Relaxed structures from a DFT study of these cases:
- Br in place of one Ru atom 2.1 Å below the Al/Ru-terminated RuAl(110) surface
- Br in place of one Ru atom 4.2 Å below the Al/Ru-terminated RuAl(110) surface

They can include metastable forms, forms that only their symmetry keeps from distorting, and reference structures, such as a clean host or a free molecule. Many lattices were held, and may come from another functional. Learned potentials proposed many of the starting structures, and made any amorphous part.

A slab (36 Al, 1 Br and 35 Ru atoms), relaxed in rev-vdW-DF2 with the first 24 atoms held:
72
Lattice="8.9748 0 0 -2.9916 8.4615 0 0 0 24.1" pbc="T T F"
Ru 4.487 0 5.5
Al 1.994 0.705 5.5
Ru -0.499 1.41 5.5
Al 5.983 2.115 5.5
Ru 3.49 2.821 5.5
Al 0.997 3.526 5.5
Ru -1.496 4.231 5.5
Al 4.986 4.936 5.5
Ru 2.493 5.641 5.5
Al 0 6.346 5.5
Ru -2.493 7.051 5.5
Al 3.989 7.756 5.5
Al 0 0 7.615
Ru 6.482 0.705 7.615
Al 3.989 1.41 7.615
Ru 1.496 2.115 7.615
Al -0.997 2.821 7.615
Ru 5.485 3.526 7.615
Al 2.992 4.231 7.615
Ru 0.499 4.936 7.615
Al -1.994 5.641 7.615
Ru 4.487 6.346 7.615
Al 1.994 7.051 7.615
Ru -0.499 7.756 7.615
Al 1.994 0.705 9.707
Ru -0.499 1.415 9.722
Al 5.981 2.119 9.717
Ru 3.488 2.822 9.721
Al 0.996 3.535 9.714
Ru -1.495 4.227 9.719
Al 4.988 4.935 9.711
Ru 2.493 5.643 9.717
Al 0 6.338 9.715
Ru -2.492 7.051 9.724
Al 3.991 7.754 9.714
Ru 1.495 8.459 9.722
Al 8.973 0.001 11.833
Ru 6.482 0.704 11.824
Al 3.993 1.416 11.828
Ru 1.489 2.124 11.822
Al 7.97 2.826 11.848
Ru 5.481 3.537 11.829
Al 2.99 4.238 11.832
Al -1.985 5.635 11.845
Ru 4.504 6.343 11.823
Al 1.999 7.046 11.832
Ru -0.492 7.755 11.82
Ru 0.498 4.934 11.861
Al 1.995 0.711 13.887
Ru 8.473 1.408 13.934
Al 5.974 2.118 13.931
Ru 3.489 2.825 13.919
Ru -2.488 7.053 13.929
Al 3.994 7.749 13.932
Ru 1.5 8.459 13.924
Al 0.993 3.522 13.958
Ru -1.495 4.233 13.999
Al 4.981 4.939 13.973
Ru 2.492 5.646 13.954
Al 0.006 6.353 13.951
Ru 6.459 0.689 16.011
Al 4.032 1.468 16.03
Ru 1.49 2.034 15.997
Al 7.963 2.754 16.028
Al 2.926 4.171 15.99
Al -1.914 5.738 15.99
Al 1.966 7.063 16.022
Ru -0.506 7.852 15.993
Al 5.909 8.407 16.047
Ru 5.466 3.55 16.092
Ru 4.397 6.296 16.089
Br 5.732 5.183 18.114

A slab (36 Al, 1 Br and 35 Ru atoms), relaxed in rev-vdW-DF2 with the first 24 atoms held:
72
Lattice="8.9748 0 0 -2.9916 8.4615 0 0 0 24.1" pbc="T T F"
Ru 4.487 0 5.5
Al 1.994 0.705 5.5
Ru -0.499 1.41 5.5
Al 5.983 2.115 5.5
Ru 3.49 2.821 5.5
Al 0.997 3.526 5.5
Ru -1.496 4.231 5.5
Al 4.986 4.936 5.5
Ru 2.493 5.641 5.5
Al 0 6.346 5.5
Ru -2.493 7.051 5.5
Al 3.989 7.756 5.5
Al 0 0 7.615
Ru 6.482 0.705 7.615
Al 3.989 1.41 7.615
Ru 1.496 2.115 7.615
Al -0.997 2.821 7.615
Ru 5.485 3.526 7.615
Al 2.992 4.231 7.615
Ru 0.499 4.936 7.615
Al -1.994 5.641 7.615
Ru 4.487 6.346 7.615
Al 1.994 7.051 7.615
Ru -0.499 7.756 7.615
Al 1.994 0.706 9.714
Ru -0.497 1.416 9.72
Al 5.981 2.116 9.708
Ru 3.49 2.821 9.725
Al 0.998 3.535 9.716
Ru 7.479 4.226 9.719
Al 4.985 4.933 9.708
Ru 2.493 5.644 9.722
Al 0.001 6.334 9.718
Ru -2.492 7.049 9.722
Al 3.99 7.757 9.704
Ru 1.492 8.456 9.727
Al 0.002 0.003 11.826
Ru 6.479 0.704 11.811
Al 3.983 1.417 11.846
Ru 1.493 2.13 11.829
Al -0.999 2.825 11.839
Ru 5.477 3.522 11.818
Al 2.992 4.235 11.849
Al -1.988 5.627 11.833
Ru 4.495 6.35 11.806
Al 1.998 7.041 11.846
Ru -0.493 7.745 11.827
Ru 0.504 4.931 11.871
Al 1.992 0.712 13.895
Ru -0.494 1.408 13.92
Al 5.971 2.099 13.916
Al 4.99 4.937 13.908
Ru -2.48 7.043 13.909
Al 3.993 7.763 13.905
Ru 1.492 8.455 13.925
Ru 3.466 2.827 13.963
Al 0.997 3.516 14
Ru -1.489 4.222 13.972
Ru 2.491 5.635 13.993
Al 0.003 6.339 13.971
Ru 6.472 0.682 16.023
Al 4.042 1.451 16.036
Al 7.959 2.753 16.017
Ru 5.551 3.557 16.002
Al -2.002 5.7 16.023
Ru 4.455 6.351 15.998
Al 1.951 7.082 16.032
Ru -0.532 7.841 15.989
Al 5.932 8.431 16.018
Ru 1.439 2.031 16.101
Al 3.07 4.221 16.066
Br 1.64 3.717 18.037

A slab (36 Al, 1 Br and 35 Ru atoms), relaxed in rev-vdW-DF2 with the first 24 atoms held:
72
Lattice="8.9748 0 0 -2.9916 8.4615 0 0 0 24.1" pbc="T T F"
Ru 4.487 0 5.5
Al 1.994 0.705 5.5
Ru -0.499 1.41 5.5
Al 5.983 2.115 5.5
Ru 3.49 2.821 5.5
Al 0.997 3.526 5.5
Ru -1.496 4.231 5.5
Al 4.986 4.936 5.5
Ru 2.493 5.641 5.5
Al 0 6.346 5.5
Ru -2.493 7.051 5.5
Al 3.989 7.756 5.5
Al 0 0 7.615
Ru 6.482 0.705 7.615
Al 3.989 1.41 7.615
Ru 1.496 2.115 7.615
Al -0.997 2.821 7.615
Ru 5.485 3.526 7.615
Al 2.992 4.231 7.615
Ru 0.499 4.936 7.615
Al -1.994 5.641 7.615
Ru 4.487 6.346 7.615
Al 1.994 7.051 7.615
Ru -0.499 7.756 7.615
Ru 4.477 0.027 9.7
Al 1.982 0.701 9.72
Ru -0.498 1.409 9.718
Al 5.996 2.122 9.718
Ru 3.497 2.804 9.723
Al 1.004 3.517 9.711
Ru -1.487 4.233 9.727
Al 4.987 4.928 9.714
Ru 2.495 5.627 9.742
Al 0.001 6.353 9.698
Ru 6.47 7.05 9.727
Al 3.979 7.756 9.699
Al 1.969 7.105 11.737
Al 0.02 0.028 11.844
Ru 6.487 0.68 11.831
Ru 1.51 2.127 11.845
Al 7.974 2.799 11.838
Ru 5.479 3.519 11.837
Al 3.016 4.187 11.826
Ru 0.492 4.936 11.835
Al 6.966 5.632 11.84
Ru 4.485 6.362 11.842
Ru -0.491 7.736 11.828
Al 3.995 1.394 11.871
Al 2 0.661 13.938
Al 6.015 2.101 13.932
Al 1.017 3.472 13.946
Ru -1.437 4.222 13.95
Al 5.079 4.865 13.935
Al -0.205 6.397 13.929
Ru -0.451 1.448 13.977
Ru 3.524 2.762 14.006
Ru 6.391 7.039 13.953
Al 4.077 7.94 13.956
Ru 1.518 8.383 14.002
Br 2.389 5.96 14.379
Ru 1.495 2.063 16.026
Ru 5.479 3.489 16.029
Ru 0.591 5.029 16.002
Ru 4.362 6.302 15.997
Ru 6.505 0.767 16.083
Al 3.985 1.37 16.145
Al -0.943 2.897 16.116
Al 6.953 5.621 16.093
Ru -0.506 7.732 16.072
Al 5.953 8.393 16.121
Al 3.034 4.016 16.418
Al 1.954 7.312 16.699

A slab (36 Al, 1 Br and 35 Ru atoms), relaxed in rev-vdW-DF2 with the first 24 atoms held:
72
Lattice="8.9748 0 0 -2.9916 8.4615 0 0 0 24.1" pbc="T T F"
Ru 4.487 0 5.5
Al 1.994 0.705 5.5
Ru -0.499 1.41 5.5
Al 5.983 2.115 5.5
Ru 3.49 2.821 5.5
Al 0.997 3.526 5.5
Ru -1.496 4.231 5.5
Al 4.986 4.936 5.5
Ru 2.493 5.641 5.5
Al 0 6.346 5.5
Ru -2.493 7.051 5.5
Al 3.989 7.756 5.5
Al 0 0 7.615
Ru 6.482 0.705 7.615
Al 3.989 1.41 7.615
Ru 1.496 2.115 7.615
Al -0.997 2.821 7.615
Ru 5.485 3.526 7.615
Al 2.992 4.231 7.615
Ru 0.499 4.936 7.615
Al -1.994 5.641 7.615
Ru 4.487 6.346 7.615
Al 1.994 7.051 7.615
Ru -0.499 7.756 7.615
Ru 4.481 0.017 9.723
Al 1.981 0.698 9.718
Ru -0.499 1.411 9.718
Al 5.996 2.119 9.72
Ru 3.5 2.793 9.7
Al 1.007 3.526 9.7
Ru -1.484 4.232 9.727
Al 4.986 4.928 9.698
Ru 2.491 5.654 9.742
Al -0.001 6.354 9.714
Ru 6.473 7.049 9.727
Al 3.981 7.764 9.711
Al 3.017 4.176 11.736
Al 0.004 0.021 11.839
Ru 6.468 0.693 11.845
Ru 1.492 2.139 11.83
Al 7.958 2.792 11.844
Ru 5.477 3.546 11.828
Ru 0.501 4.92 11.842
Al -1.979 5.65 11.84
Ru 4.494 6.344 11.835
Al 1.97 7.095 11.825
Ru -0.492 7.763 11.837
Al 3.984 1.426 11.871
Al 1.966 0.717 13.934
Al 5.98 2.158 13.938
Al 5.193 4.883 13.931
Al -0.092 6.418 13.936
Al 3.971 7.81 13.946
Ru 4.458 0.057 14.005
Ru 8.432 1.371 13.978
Ru 3.468 2.899 14.002
Al 0.911 3.34 13.956
Ru -1.402 4.242 13.954
Ru 6.424 7.058 13.95
Br 2.598 5.322 14.375
Ru 6.483 0.755 16.027
Ru 0.624 4.977 15.996
Ru 4.394 6.252 16.002
Ru -0.495 7.789 16.032
Al 3.992 1.447 16.142
Ru 1.474 2.051 16.083
Al -0.966 2.887 16.122
Ru 5.495 3.544 16.073
Al -1.969 5.658 16.094
Al 5.929 8.383 16.116
Al 1.951 7.265 16.414
Al 3.036 3.968 16.694

A slab (36 Al, 1 Br and 35 Ru atoms), relaxed in rev-vdW-DF2 with the first 24 atoms held:
72
Lattice="8.9748 0 0 -2.9916 8.4615 0 0 0 24.1" pbc="T T F"
Ru 4.487 0 5.5
Al 1.994 0.705 5.5
Ru -0.499 1.41 5.5
Al 5.983 2.115 5.5
Ru 3.49 2.821 5.5
Al 0.997 3.526 5.5
Ru -1.496 4.231 5.5
Al 4.986 4.936 5.5
Ru 2.493 5.641 5.5
Al 0 6.346 5.5
Ru -2.493 7.051 5.5
Al 3.989 7.756 5.5
Al 0 0 7.615
Ru 6.482 0.705 7.615
Al 3.989 1.41 7.615
Ru 1.496 2.115 7.615
Al -0.997 2.821 7.615
Ru 5.485 3.526 7.615
Al 2.992 4.231 7.615
Ru 0.499 4.936 7.615
Al -1.994 5.641 7.615
Ru 4.487 6.346 7.615
Al 1.994 7.051 7.615
Ru -0.499 7.756 7.615
Al 5.964 2.161 9.634
Al 1.987 0.7 9.718
Ru -0.496 1.416 9.738
Ru 3.496 2.811 9.724
Al 1.012 3.549 9.714
Ru 7.478 4.217 9.725
Al 4.991 4.92 9.739
Ru 2.505 5.652 9.731
Al -0.007 6.33 9.711
Ru 6.473 7.047 9.727
Al 4.009 7.717 9.68
Ru 1.492 8.461 9.736
Al 3.78 1.472 11.84
Ru 1.413 2.121 11.84
Al -0.918 2.995 11.849
Ru -0.435 7.746 11.839
Al -2.861 8.389 11.848
Ru 5.5 3.459 11.92
Al 2.987 4.211 11.854
Ru 0.52 4.962 11.861
Al -1.975 5.637 11.855
Ru 4.514 6.301 11.891
Al 1.988 6.951 11.857
Br 6.408 0.918 12.243
Al 1.98 0.708 13.945
Ru 4.56 0.06 13.961
Ru 8.386 1.398 13.96
Ru 3.468 2.821 13.985
Al 0.98 3.517 13.97
Ru -1.483 4.258 13.997
Ru 2.496 5.629 13.975
Al 0.026 6.38 13.973
Ru -2.482 7.05 13.967
Al 4.989 4.931 14.054
Al 4.049 7.586 14.17
Al 5.912 2.334 14.301
Ru 1.442 2.096 16.039
Ru -0.445 7.802 16.037
Ru 6.485 0.695 16.107
Al 3.983 1.461 16.149
Al 7.959 2.84 16.148
Al 2.944 4.209 16.112
Ru 0.494 4.942 16.071
Al -1.952 5.702 16.117
Al 2.001 7.04 16.111
Al -2.979 8.434 16.108
Ru 4.494 6.299 16.203
Ru 5.463 3.635 16.268
